{"formula": "monoclinic ZrO2", "sg": "No. 14", "case": "In replacing Zr, charge 0, spin 1/2, about C1 symmetry, nucleus: Zr with 7 O at 2.09 to 2.20 Å, 2.09 Å from the atom with the most spin", "xc": "HSE06 hybrid DFT", "remark": "a lower, rearranged state exists", "⁹¹Zr nuclear quadrupole coupling constant (NQCC) [MHz]": -35.3, "nuclear quadrupole coupling asymmetry η": 0.47, "Voronoi spin population of the atom [electrons]": -0.019, "local s-channel spin population (PAW-sphere projection) [electrons]": -0.003, "local p-channel spin population (PAW-sphere projection) [electrons]": -0.001, "N_d↑ − N_d↓ in the atom's PAW sphere [electrons]": -0.015}
{"formula": "HfZrO4", "sg": "Pc", "case": "N on O's site next to Y on Zr's site, polar orthorhombic phase, Hf and Zr in alternate (001) planes, charge +1, spin 1/2, on the O site with 2 Hf and 1 Zr at a mean 2.11 Å, about C1 symmetry, nucleus: Zr with 7 O at 1.99 to 2.26 Å, 2.99 Å from the atom with the most spin", "xc": "r2SCAN on HSE06 geometries", "⁹¹Zr nuclear quadrupole coupling constant (NQCC) [MHz]": -34.0, "Voronoi spin population of the atom [electrons]": 0.003}